Simulation summary

We ran DFT-PBE on m-lithium zirconate ((001) biaxial strain, ε<sub>∥</sub> = +1%, ε<sub>⊥</sub> = 0) (remark: doubtful) and found that its harmonic mean of the directional hole effective masses is 1.513 m0.
When ordered In<sub>0.25</sub>Ga<sub>0.25</sub>Al<sub>0.5</sub>Sb in P1 (Cm configuration, 46% heteroatomic pairs) is calculated with PET-MAD-S 1.6 (machine-learned potential), the cell volume per atom is 31 Å³ per atom.
We ran r2SCAN+rVV10 on La<sub>2</sub>Al<sub>2</sub>I in P6<sub>3</sub>/mmc (constrained to the La<sub>2</sub>Ru<sub>2</sub>I lattice) and found that its density of states within about 0.2 eV of the Fermi energy is 0.364 states/eV per atom.
When TiWN2 in P4/mmm is calculated with DFT-PBEsol, the volumetric mass density is 11.20 g cm⁻³, the average nearest-neighbor distance is 2.125 angstrom, the lattice constant a is 3.010 angstrom, the lattice parameter c is 4.250 angstrom and the W-site bond length averaged over the 6 nearest neighbours is 2.127 angstrom.
When HfV2Si2 in Pbcm is calculated with DFT-PBE, the lattice constant a is 7.646 angstrom, the b is 7.666 angstrom and the lattice parameter c is 5.106 angstrom.
We ran DFT (LDA) on 24R-SiC in R3m (+3.6% biaxial strain in the (0001) plane) and found that its lattice constant a is 3.178 angstrom, its lattice parameter c is 59.76 angstrom, its volumetric mass density is 3.058 g cm⁻³, its average nearest-neighbor distance is 1.887 angstrom, its shortest C–neighbor distance in the first coordination shell is 1.886 angstrom and its maximum first-shell C–neighbour separation r<sub>max</sub> is 1.933 angstrom. In the lab, unstrained SiC (21R (ccchcch stacking), R3m) shows a = 3.073, c = 52.78 Å (hexagonal axes). In the lab, unstrained SiC (4-layer polytype, P63mc) shows a density of 3.2 g/cm³ (ceramic, sintered, mixed 4H/6H, powder with 1.69 wt% O).
When Co<sub>3</sub>NiCu<sub>2</sub> in Cm (under uniaxial strain of -2% in the [010] direction) is calculated with MACE-MPA-0 (machine-learned potential), the strain energy E<sub>s</sub> is 3.691 meV/atom and the tension-positive uniaxial stress is -5.410 GPa.
We ran PBE+D3(BJ) on ordered GaTe<sub>0.25</sub>Se<sub>0.75</sub> in P3m1 (under uniaxial strain of -2.25% in the [1-100] direction) and found that its ⟨ε<sub>⊥</sub>⟩ is 0.544 %.